Task: estimate the GGA-PBEsol result for Y2S (No. 129).
Answer: DOS near E_F (about ±0.2 eV) 0.853 states/eV per atom, polarization-averaged intraband plasma energy 2.706 eV, unscreened plasma energy in the basal plane 2.849 eV, intraband plasma frequency ω_p (E ∥ c) 2.395 eV, orientation-averaged ρλ product 22.75 10⁻¹⁶ Ω m² and in-plane ρλ product 21.53 10⁻¹⁶ Ω m²

Task: estimate the rMS-RPBEl result for Ti3Co2Cu (P4/mmm) (+3% biaxial strain in the (001) plane, other dimensions held).
Answer: DOS near E_F (about ±0.2 eV) 0.669 states/eV per atom, near-E_F spin polarization 31.35 % and largest atomic spin magnetic moment 1.453 μB

Q: What does optB88-vdW give for BaHfAs2 (No. 194)?
A: The DOS near E_F (about ±0.2 eV) is 0.172 states/eV per atom.

Task: estimate the OFR2 result for BaPt3Si2 (No. 191) (in the BaPt3Ge2 lattice) (remark: doubtful).
Answer: DOS near E_F (about ±0.2 eV) 0.596 states/eV per atom

Task: estimate the HSE result for LiBa2TiO6 (No. 225).
Answer: DOS near E_F (about ±0.2 eV) 0.408 states/eV per atom, near-E_F spin polarization -100 % and largest atomic spin magnetic moment 0.534 μB

Q: What does OFR2 give for Zr3Hf2AlC2 (No. 156)?
A: The DOS near E_F (about ±0.2 eV) is 0.413 states/eV per atom.

Q: What does HSE give for Y2LiSn (No. 123)?
A: The DOS near E_F (about ±0.2 eV) is 0.682 states/eV per atom, the mean magnitude of the group velocity on the Fermi surface is 3.666 10⁵ m/s, the Hill-averaged shear modulus G_H is 35.45 GPa, the Hill-averaged Young's modulus is 86.77 GPa, the elastic stiffness c11 is 97.56 GPa and the elastic stiffness c12 is 21.45 GPa.

Q: What does WC give for BaY3Pd (Pm-3m) (remark: doubtful)?
A: The DOS near E_F (about ±0.2 eV) is 1.465 states/eV per atom.